{"formula": "single niobium atom adsorbed on the Si-terminated (10-10) facet of NbSi2 in the C40 structure", "case": "top atoms shifted to the lowest form found in the cut's own cell", "xc": "DFT-PBEsol", "remark": "the same calculation in r2SCAN missed its lab check on pure metals' adatoms; its lowest form is Nb on Si's site plus Si adatom; a lower path may exist; may not be converged with the cell's size", "migration barrier (along [010]) [eV]": 1.88, "activation energy of diffusion, formation plus migration (along [010], stoichiometric crystal at 300 °C) [eV]": 3.22, "saddle-point energy relative to the unreconstructed defect (along [010]) [eV]": 1.46}
{"formula": "Rh adatom on CsCl-structured RhAl(211) with mixed Al–Rh termination", "case": "ideal cut", "xc": "DFT-r2SCAN", "remark": "this method missed its lab check on pure metals' adatoms; a lower path may exist; uses lower magnetic states in which it wasn't relaxed; this ideal face wouldn't be stable in equilibrium", "migration barrier (across [01-1]) [eV]": 2.30, "activation energy of diffusion, formation plus migration (across [01-1], stoichiometric crystal at 300 °C) [eV]": 3.45}
{"formula": "NiAl", "sg": "Pm-3m", "case": "Zr migration by the vacancy mechanism, on Al's site, paired with a vacancy of Al", "xc": "RPBE on r2SCAN geometries", "remark": "not checked against measurements; an upper bound; activation energies built on it missed their lab check", "migration barrier (in all three dimensions) [eV]": 1.91, "top of the highest hop in which the guest moves (above the lowest guest-vacancy pair) [eV]": 0.97}
{"formula": "MgO", "sg": "Fm-3m", "case": "Ni migration by the vacancy mechanism, path: the lowest for long-range travel, on Mg's site, paired with a vacancy of Mg, charge -2", "xc": "DFT-PBEsol", "remark": "not checked against measurements", "migration barrier [eV]": 1.93}
{"formula": "diffusion of the Co self-interstitial along the coincidence interface of B20 CoSi(001) with bcc Ta(110)", "case": "matched at 6:15 surface cells, rotated by 1°, Ta strained by 2.7% and -3.2%", "xc": "RPBE", "remark": "the same calculation in r2SCAN missed its lab check; an idealized interface; a path might leave an antisite behind; not relaxed in its magnetic state; the interface was relaxed in a higher electronic state", "migration barrier (along [100]) [eV]": 2.52, "migration barrier (along [010]) [eV]": 2.66, "migration barrier in the easiest direction minus the bulk's [eV]": 1.30, "migration barrier in the easiest direction minus the bulk's, plus the segregation energy [eV]": -2.72}
{"formula": "CuAu-I ordered In0.5Ga0.5As", "sg": "P-4m2", "case": "B_i migration, an ordered alloy, path: the lowest for long-range travel within one plane, charge +1", "xc": "DFT-HSE06", "remark": "not checked against measurements", "migration barrier [eV]": 1.12, "migration volume (positive if pressure raises the barrier) [Å³]": 0.8, "slope of the migration barrier with tensile biaxial strain in the (001) plane [meV/%]": 128, "slope of the migration barrier with tensile strain under uniaxial stress along [100] of the tetragonal cell (minimum over orientations) [meV/%]": 39, "slope of the migration barrier with tensile strain under uniaxial stress along [100] of the tetragonal cell (maximum over orientations) [meV/%]": 86}
{"formula": "ditantalum nitride", "sg": "P-31m", "case": "vacancy-mediated Mn diffusion, on Ta's site, paired with a vacancy of Ta", "xc": "optB86b-vdW on r2SCAN geometries", "remark": "not checked against measurements; activation energies built on it missed their lab check", "migration barrier (within the (001) plane) [eV]": 3.00, "upper bound on the migration barrier (in all three dimensions) [eV]": 3.47, "top of the highest hop in which the guest moves (above the lowest guest-vacancy pair) [eV]": 2.02}
{"formula": "Al5Mo", "sg": "R-3c", "case": "Al-Mo divacancy", "xc": "DFT-r2SCAN", "remark": "this method missed its lab check on diffusion in compounds; a lower path may exist; uses lower magnetic states in which it wasn't relaxed", "migration barrier (in the basal plane) [eV]": 3.71, "activation energy of diffusion, formation plus migration (in the basal plane, stoichiometric crystal at 300 °C) [eV]": 5.76}
{"formula": "cobalt disilicide", "sg": "Fm-3m", "case": "Au_i migration", "xc": "RPBE on r2SCAN geometries", "remark": "not checked against measurements; a lower, disordered structure isn't counted", "migration barrier (in all three dimensions) [eV]": 2.81, "solution energy at the highest saddle (against bulk Au) [eV]": 4.26}
{"formula": "HfAl", "sg": "Cmcm", "case": "Al_Hf–V_Hf defect complex", "xc": "DFT-r2SCAN", "remark": "this method missed its lab check on diffusion in compounds; its lowest form is Al vacancy plus 2 × Al on Hf's site; a lower path may exist", "migration barrier (along a) [eV]": 1.84, "activation energy of diffusion, formation plus migration (along a, stoichiometric crystal at 300 °C) [eV]": 5.93, "migration barrier counted from the lowest metastable state on its path (along a) [eV]": 1.79, "migration barrier (along b) [eV]": 2.19, "activation energy of diffusion, formation plus migration (along b, stoichiometric crystal at 300 °C) [eV]": 6.28, "saddle-point energy relative to the unreconstructed defect (along b) [eV]": 2.14}
{"formula": "titanium diboride", "sg": "P6/mmm", "case": "vacancy-mediated W diffusion, on Ti's site, paired with a vacancy of Ti", "xc": "DFT-r2SCAN", "remark": "not checked against measurements; activation energies built on it missed their lab check", "migration barrier (within the (001) plane) [eV]": 7.75, "upper bound on the migration barrier (in all three dimensions) [eV]": 10.13, "top of the highest hop in which the guest moves (above the lowest guest-vacancy pair) [eV]": 7.75}
{"formula": "MoP", "sg": "P-6m2", "case": "Al migration by the vacancy mechanism, on Mo's site, paired with a vacancy of Mo", "xc": "HSE06 on r2SCAN geometries", "remark": "not checked against measurements; a structure wasn't relaxed in its final electronic state; a saddle isn't fully relaxed; a hybrid on so coarse a k-mesh is unreliable in a metal; activation energies built on it missed their lab check", "migration barrier (within the (001) plane) [eV]": 3.92}
{"formula": "the Al adatom on Al/Nb-terminated D022 Al3Nb(112)", "case": "ideal cut", "xc": "RPBE", "remark": "the same calculation in r2SCAN missed its lab check on pure metals' adatoms; uses lower magnetic states in which it wasn't relaxed", "migration barrier (along [11-1]) [eV]": 0.17, "activation energy of diffusion, formation plus migration (along [11-1], stoichiometric crystal at 300 °C) [eV]": 0.93, "migration barrier (across [11-1]) [eV]": 0.28, "activation energy of diffusion, formation plus migration (across [11-1], stoichiometric crystal at 300 °C) [eV]": 1.04}
{"formula": "hexagonal La2O3", "sg": "P-3m1", "case": "N migration by the interstitial mechanism, path: the lowest for long-range travel within one plane, charge -3", "xc": "DFT-PBEsol", "remark": "not checked against measurements", "migration barrier [eV]": 1.29, "migration volume (positive if pressure raises the barrier) [Å³]": 20.5, "slope of the migration barrier with tensile biaxial strain in the (001) plane [meV/%]": 102, "slope of the migration barrier with tensile strain under uniaxial stress along [100] (minimum over orientations) [meV/%]": -36, "slope of the migration barrier with tensile strain under uniaxial stress along [100] (maximum over orientations) [meV/%]": 66}
{"formula": "the Y adatom on Al/Y-terminated D019 Al3Y(0001)", "case": "ideal cut", "xc": "RPBE", "remark": "the same calculation in r2SCAN missed its lab check on pure metals' adatoms; this ideal face wouldn't be stable in equilibrium", "migration barrier [eV]": 1.77, "activation energy of diffusion, formation plus migration (stoichiometric crystal at 300 °C) [eV]": 2.13, "migration barrier counted from the lowest metastable state on its path [eV]": 0.86}
{"formula": "CaF2", "sg": "Fm-3m", "case": "H migration by the interstitial mechanism, path: the lowest for long-range travel, charge +1", "xc": "DFT-r2SCAN", "remark": "not checked against measurements", "migration barrier [eV]": 0.51, "migration volume (positive if pressure raises the barrier) [Å³]": 0.4, "slope of the migration barrier with tensile biaxial strain in the (001) plane (minimum over orientations) [meV/%]": -12, "slope of the migration barrier with tensile biaxial strain in the (001) plane (maximum over orientations) [meV/%]": 14, "slope of the migration barrier with tensile strain under uniaxial stress along [110] (minimum over orientations) [meV/%]": -22, "slope of the migration barrier with tensile strain under uniaxial stress along [110] (maximum over orientations) [meV/%]": 16}
{"formula": "Mo adatom on Al-terminated A15 Mo3Al(110)", "case": "ideal cut, lowest-energy termination", "xc": "DFT-PBEsol", "remark": "the same calculation in r2SCAN missed its lab check on pure metals' adatoms; this ideal face wouldn't be stable in equilibrium", "migration barrier (along [001]) [eV]": 0.95, "activation energy of diffusion, formation plus migration (along [001], stoichiometric crystal at 300 °C) [eV]": 2.05}
{"formula": "ZrN", "sg": "Fm-3m", "case": "Mn migration by the interstitial mechanism", "xc": "RPBE on r2SCAN geometries", "remark": "not checked against measurements", "migration barrier (in all three dimensions) [eV]": 0.41, "solution energy at the highest saddle (against bulk Mn) [eV]": 6.95}
{"formula": "Zr vacancy on Si-terminated C49 ZrSi2(021)", "case": "ideal cut", "xc": "DFT-r2SCAN", "remark": "this method missed its lab check on pure metals' adatoms; its lowest form is Si vacancy plus Si on Zr's site; a lower path may exist; a lower form of the defect may exist; another, rearranged cut of this plane is lower; this ideal face wouldn't be stable in equilibrium", "migration barrier (across [100]) [eV]": 4.50, "activation energy of diffusion, formation plus migration (across [100], stoichiometric crystal at 300 °C) [eV]": 5.05, "migration barrier counted from the lowest metastable state on its path (across [100]) [eV]": 3.91, "saddle-point energy relative to the unreconstructed defect (across [100]) [eV]": 3.91}
{"formula": "diffusion of the Al vacancy along the coincidence interface of NiAl(110) with Ru(0001)", "case": "matched at 8:15 surface cells, rotated by 30°, Ru strained by -0.2% and -2.2%", "xc": "DFT-r2SCAN", "remark": "this method missed its lab check; an idealized interface", "migration barrier (along [001]) [eV]": 1.60, "migration barrier (along [1-10]) [eV]": 1.85, "migration barrier in the easiest direction minus the bulk's [eV]": -0.39, "migration barrier in the easiest direction minus the bulk's, plus the segregation energy [eV]": -0.89}
{"formula": "dimolybdenum carbide", "sg": "Pbcn", "case": "Ni_i migration, axes a < c < b", "xc": "DFT-r2SCAN", "remark": "not checked against measurements", "migration barrier (within the (010) plane) [eV]": 1.44, "migration barrier (in all three dimensions) [eV]": 1.59, "solution energy at the highest saddle (against bulk Ni) [eV]": 4.57}
{"formula": "titanium nitride", "sg": "Fm-3m", "case": "Co_i migration", "xc": "HSE06 on r2SCAN geometries", "remark": "not checked against measurements; a hybrid on so coarse a k-mesh is unreliable in a metal", "migration barrier (in all three dimensions) [eV]": 1.08}
{"formula": "Cu adatom on (100)-oriented C2/m CuAl with a mixed Al/Cu top layer", "case": "ideal cut, lowest-energy termination, cell with β = 125°", "xc": "DFT-r2SCAN", "remark": "this method missed its lab check on pure metals' adatoms; a lower form of the defect may exist; this ideal face wouldn't be stable in equilibrium", "migration barrier (along [0-10]) [eV]": 0.21, "activation energy of diffusion, formation plus migration (along [0-10], stoichiometric crystal at 300 °C) [eV]": 1.06}
{"formula": "ZrAl", "sg": "Cmcm", "case": "Al on Zr's site paired with one Zr vacancy", "xc": "DFT-r2SCAN", "remark": "this method missed its lab check on diffusion in compounds; its lowest form is Al vacancy plus 2 × Al on Zr's site; a lower path may exist; uses lower magnetic states in which it wasn't relaxed", "migration barrier (along b) [eV]": 2.15, "activation energy of diffusion, formation plus migration (along b, stoichiometric crystal at 300 °C) [eV]": 6.15, "saddle-point energy relative to the unreconstructed defect (along b) [eV]": 2.04}
{"formula": "WSi2", "sg": "I4/mmm", "case": "W migration by the vacancy mechanism, self-diffusion", "xc": "optB86b-vdW on r2SCAN geometries", "remark": "not checked against measurements; a structure wasn't relaxed in its final electronic state; activation energies built on it missed their lab check", "migration barrier (within the (001) plane) [eV]": 6.66, "upper bound on the migration barrier (in all three dimensions) [eV]": 9.53}
{"formula": "diamond cubic silicon", "sg": "Fd-3m", "case": "Pt_i migration, path: the lowest for long-range travel, charge 0", "xc": "DFT-PBEsol", "remark": "an unconfirmed saddle", "migration barrier [eV]": 0.15}
{"formula": "Al adatom on Al-terminated fluorite PtAl2(111)", "case": "ideal cut, lowest-energy termination", "xc": "DFT-PBEsol", "remark": "the same calculation in r2SCAN missed its lab check on pure metals' adatoms", "migration barrier [eV]": 0.93, "activation energy of diffusion, formation plus migration (stoichiometric crystal at 300 °C) [eV]": 1.19}
{"formula": "diffusion of the Mo self-interstitial along the (112)[1-10] symmetric tilt grain boundary in C11b MoSi2", "xc": "DFT-PBEsol", "remark": "not checked against measurements; a path might leave an antisite behind", "migration barrier (along [11-1]) [eV]": 2.81, "migration barrier in the easiest direction minus the bulk's [eV]": 1.18, "migration barrier in the easiest direction minus the bulk's, plus the segregation energy [eV]": -5.02}
{"formula": "zirconium diboride", "sg": "P6/mmm", "case": "vacancy-mediated Co diffusion, on Zr's site, paired with a vacancy of Zr", "xc": "PBEsol on r2SCAN geometries", "remark": "not checked against measurements; an upper bound; a lower path may be missing; activation energies built on it missed their lab check", "migration barrier (within the (001) plane) [eV]": 4.45, "top of the highest hop in which the guest moves (above the lowest guest-vacancy pair) [eV]": 1.57}
{"formula": "Ti2CN", "sg": "I41/amd", "case": "Si_i migration, an ordered alloy", "xc": "optB86b-vdW on r2SCAN geometries", "remark": "not checked against measurements", "migration barrier (along [100]) [eV]": 1.41, "migration barrier (in all three dimensions) [eV]": 2.51, "solution energy at the highest saddle (against bulk Si) [eV]": 8.26}
{"formula": "zirconium trialuminide", "sg": "I4/mmm", "case": "interstitial Zr, D023 structure", "xc": "DFT-PBEsol", "remark": "the same calculation in r2SCAN missed its lab check on diffusion in compounds; its lowest form is Zr on Al's site plus Al interstitial", "migration barrier (in the basal plane) [eV]": 1.67, "activation energy of diffusion, formation plus migration (in the basal plane, stoichiometric crystal at 300 °C) [eV]": 5.43, "saddle-point energy relative to the unreconstructed defect (in the basal plane) [eV]": 1.49}
{"formula": "Si adatom on Fe2P-structured Pd2Si(10-10) with mixed Pd–Si termination", "case": "ideal cut, lowest-energy termination", "xc": "DFT-PBEsol", "remark": "the same calculation in r2SCAN missed its lab check on pure metals' adatoms; the crystal distorts easily, so it may depend on the cell", "migration barrier (along [001]) [eV]": 0.84, "activation energy of diffusion, formation plus migration (along [001], stoichiometric crystal at 300 °C) [eV]": 1.64, "migration barrier counted from the lowest metastable state on its path (along [001]) [eV]": 0.60, "migration barrier (across [001]) [eV]": 0.88, "activation energy of diffusion, formation plus migration (across [001], stoichiometric crystal at 300 °C) [eV]": 1.67}